{"formula": "Bi3AuGa2", "sg": "P6/mmm", "case": "(11-20) surface plane, 5.4 Å slab", "xc": "PBE", "remark": "doubtful: it includes the strain energy of another functional's geometry", "surface energy [J/m²]": 0.21}